First-principles data

bixbyite indium oxide in Ia-3, no. 206, nitrogen in an interstitial position, in its lowest form at each charge by HSE (remark: not checked against measurements) → ε(+/2+) − E$_{v}$ 2.11 eV, pressure coefficient of ε(+2/+1) − E$_{V}$ -12 meV/GPa, pressure dependence of the (+2/+1) level depth below E$_{C}$, d(E$_{C}$ − E$_{T}$)/dP 50 meV/GPa
rock-salt magnesium oxide, potassium replacing magnesium by DD-RSH-CAM (remark: the host's gap may be too wide; this method missed its lab check) → ε(-/0) − E$_{v}$ 2.03 eV, E$_{c}$ − ε(-/0) 6.50 eV
monoclinic ZrO2 in P21/c, Re on Zr's site by G₀W₀@r2SCAN + r2SCAN relaxation energies (remark: spin-orbit coupling matters here, and is left out; less sure for a partly filled d or f shell; the host's gap may be too narrow; not converged with the cell's size; not checked against measurements) → ε(2+/3+) − E$_{v}$ 1.38 eV
monoclinic HfO2 in P21/c, vacancy of Hf, net spin 0 μB at charge 0 and 1 μB at charge -1 by r²SCAN (remark: this method missed its lab check) → ε(-/0) − E$_{v}$ 1.12 eV, E$_{c}$ − ε(-/0) 3.47 eV
Ba_i in a-SiCN:H ([H] = 39 at.%), mean over cells' lowest sites by PBEsol on r2SCAN geometries (remark: not checked against measurements; the glass is a bond-switching model) → ε(0/2+) − E$_{v}$ 1.43 eV
2H-molybdenum diselenide in P6$_{3}$/mmc, no. 194, yttrium replacing molybdenum by DD-RSH-CAM (remark: the carriers may be the host's own; this method missed its lab check) → ε(-/0) − E$_{v}$ 0.30 eV, E$_{c}$ − ε(-/0) 1.08 eV, ε(2-/-) − E$_{v}$ 0.75 eV, E$_{c}$ − ε(2-/-) 0.64 eV
wurtzite zinc oxide in P6$_{3}$mc, no. 186, pair made of copper replacing zinc and hydrogen in an interstitial position, in its lowest form at each charge by r²SCAN (remark: not checked against measurements) → ε(0/+) − E$_{v}$ 0.73 eV, pressure coefficient of ε(+1/0) − E$_{V}$ -11 meV/GPa, pressure dependence of the (+1/0) level depth below E$_{C}$, d(E$_{C}$ − E$_{T}$)/dP 22 meV/GPa
zinc-blende SiGe, mercury replacing silicon, an ordered alloy, net spin 3 μB at charge +1 and 2 μB at charge 0 by HSE (remark: the spin is unsure) → ε(0/+) − E$_{v}$ 0.07 eV, E$_{c}$ − ε(0/+) 1.02 eV
4H-SiC in P63mc, vacancy of Si next to a vacancy of Si, on the hexagonal site of Si and the hexagonal site of Si, net spin 6 μB at charge -2 and 5 μB at charge -3, in a metastable form at charge -2 by r²SCAN (remark: the same atoms are lower as another defect; the spin is unsure; the pair isn't bound at some charges; this method missed its lab check) → ε(3-/2-) − E$_{v}$ 1.67 eV, E$_{c}$ − ε(3-/2-) 0.94 eV
interstitial Ru in amorphous GeSe$_{2}$, mean over cells' lowest sites by PBEsol on r2SCAN geometries (remark: not checked against measurements; a learned potential made the glass; the guest binds to a flaw of the glass in some cells; this method may prefer other sites; an electronic state is unsure) → ε(0/+) − E$_{v}$ 0.10 eV
HfSiO4 in I41/amd, B on Si's site next to interstitial H, in its lowest form at each charge by r²SCAN (remark: one charge would lose its carrier to a band; not checked against measurements) → ε(0/+) − E$_{v}$ -0.06 eV, pressure coefficient of ε(+1/0) − E$_{V}$ 11 meV/GPa, pressure dependence of the (+1/0) level depth below E$_{C}$, d(E$_{C}$ − E$_{T}$)/dP 14 meV/GPa
extra Ca atom in OSG (SiCOH) in which one quarter of the bridges are CH$_{2}$, mean over cells' lowest sites by r²SCAN (remark: not checked against measurements; the glass is a bond-switching model) → ε(0/2+) − E$_{v}$ 3.09 eV